[LAK on r²SCAN geometries] a-InGaZnO4 at a low density of 5.53 g/cm³, Ga atom (bonded to 4 O; 3.86 Å from the defect) at an O vacancy (charge +2; the missing O was bonded to 1 In, 1 Ga and 1 Zn; nearest metals Ga at 1.8 Å, Zn at 1.8 Å, In at 2.2 Å, Zn at 2.8 Å and Zn at 3.3 Å) (remark: such values missed their lab check; a learned potential made the glass): quadrupole coupling C_Q of ⁷¹Ga = 20.3 MHz
[LAK on r²SCAN geometries] amorphous In-Ga-Zn oxide (In:Ga:Zn = 2:2:1), Ga atom (bonded to 4 O at 1.80 to 1.90 Å), defect-free, quenched sample 3 (remark: such values missed their lab check; a learned potential made the glass): quadrupole coupling C_Q of ⁷¹Ga = -21.3 MHz
[HSE06 on r²SCAN geometries] a-InGaZnO (In:Ga:Zn = 4:2:3), Ga atom (bonded to 5 O; 3.43 Å from the defect) at an O vacancy holding one H (charge +1; as H on metal; the missing O was bonded to 3 In and 1 Zn; nearest metals In at 2.1 Å, In at 2.3 Å, Zn at 2.3 Å, In at 2.4 Å and Zn at 3.2 Å) (remark: such values missed their lab check; a learned potential made the glass): quadrupole coupling C_Q of ⁷¹Ga = 12.7 MHz
[LAK on r²SCAN geometries] a-InGaZnO (In:Ga:Zn = 1:2:1), Ga atom (bonded to 4 O; 3.46 Å from the defect) at an O vacancy holding two H (charge 0; as two H on metals; the missing O was bonded to 1 In, 2 Ga and 1 Zn; nearest metals Ga at 1.8 Å, Ga at 2.1 Å, In at 2.1 Å, Zn at 2.6 Å and Zn at 3.6 Å) (remark: such values missed their lab check; a learned potential made the glass): quadrupole coupling C_Q of ⁷¹Ga = -23.1 MHz
[HSE06 on r²SCAN geometries] a-InGaZnO (In:Ga:Zn = 2:1:1), Ga atom (bonded to 4 O at 1.82 to 1.91 Å) (the higher in coupling of 2 such), defect-free, quenched sample 1 (remark: such values missed their lab check; a learned potential made the glass): quadrupole coupling C_Q of ⁷¹Ga = 21.3 MHz
[LAK on r²SCAN geometries] a-InGaZnO (In:Ga:Zn = 1:3:2), Ga atom (bonded to 4 O at 1.82 to 1.86 Å), defect-free, quenched sample 5 (remark: such values missed their lab check; a learned potential made the glass): quadrupole coupling C_Q of ⁷¹Ga = 16.3 MHz
[r2SCAN meta-GGA] amorphous Ga2O3, Ga atom (with a share of the trapped electrons; neighbours O at 1.87, 1.90 and 1.93 Å; nearest metal Ga at 2.46 Å; 1.66 Å from the defect) at an O vacancy (charge 0; the missing O was bonded to 3 Ga; nearest metals Ga at 1.7 Å, Ga at 1.9 Å, Ga at 3.1 Å, Ga at 3.2 Å and Ga at 3.7 Å) (remark: such values missed their lab check; a learned potential made the glass; includes a lasting rearrangement of the glass; the sign means little, as η is near 1): quadrupole coupling C_Q of ⁷¹Ga = 14.2 MHz, field-gradient asymmetry η = 0.85